crystal  space group  case  theory  remark  result
Pt2TaS2Se4  Cm, No. 8  two-dimensional structure, 1-layer-thick film  HSE06+D3(BJ)  doubtful: it includes the strain energy of another functional's geometry  formation enthalpy -0.42 eV/atom
GaInSc6  P4/mmm, No. 123  Nb-for-Sc substitution (Nb_Sc) (next to 4 In and 8 Sc), 1/24 substitution  HSE06  -  DOS within ~0.4 eV of EF 1.060 states/eV per atom
Ni2Pt4RuIrMo8  Imm2, No. 44  -  r2SCAN  -  average bond length from Ir to its 12 closest atoms 2.752 Å
half-Heusler RuVSb  F-43m, No. 216  (1 1 0) face, film thickness 6.3 Å  r2SCAN+rVV10  -  surface energy γ 2.11 J/m²
Ru5VTa2  Pbam, No. 55  (1 0 0) face, film thickness 10.7 Å  BEEF-vdW  -  DOS within ~0.2 eV of EF 0.782 states/eV per atom
Y5Sn3  I4/mcm  (101) surface, 8.1 Å film  LDA  doubtful: it includes the strain energy of another functional's geometry  surface energy γ 1.14 J/m²
Al6Cd4O12S  I-43m, No. 217  neutral antisite Cd on the Al sublattice (Cd_Al), 46-atom supercell, referenced to the pure elements  LDA  doubtful: it includes the strain energy of another functional's geometry  defect formation enthalpy ΔHf 8.18 eV
Zn4K2Cs2SbP3  Cm, No. 8  -  AM05  doubtful: it includes the strain energy of another functional's geometry  ΔE_mix vs. P-3m1 CsKZn2Sb2 and P-3m1 CsKZn2P2 25.92 meV/atom